Computed values

compound  space group  system  method  result
orthorhombic Ta2Zn3Pt3  Pmc21, orthorhombic  superlattice, 2/2 stacking  r2SCAN meta-GGA  mass per unit volume 15.30 g/cc; mean nearest-neighbor separation 2.653 Å; unit-cell edge length a 9.126 Å; b 5.499 Å; c lattice constant 4.944 Å; mean Zn–neighbor distance (12 nearest neighbors) 2.796 Å
Ca2Mg2TaNbN6  P1  2 + 2 superlattice  HSE06 hybrid DFT  mass per unit volume 4.840 g/cc; mean nearest-neighbor separation 2.056 Å; unit-cell edge length a 5.947 Å; b 5.948 Å; c lattice constant 10.85 Å; mean Nb–neighbor distance (5 nearest neighbors) 2.049 Å